First-principles data

IrSi2 (Fm-3m) was studied in vdW-DF-C09 (remark: doubtful: it includes the strain energy of another functional's geometry), where its formation enthalpy equals -0.46 eV per atom.
Within GGA-PBEsol, a free-standing 2D crystal of Hf3TeSe2S3 is found to have a formation enthalpy of -1.36 eV per atom.
SnGe2SiO8 (P-1) was studied in SevenNet-l3i5+D3(BJ) (machine-learned potential), where its formation enthalpy equals -1.92 eV per atom.
Within r2SCAN+D3(BJ), a free-standing 2D crystal of HfSSe (C2/m) (1 ML) is found to have a formation enthalpy of -1.65 eV per atom.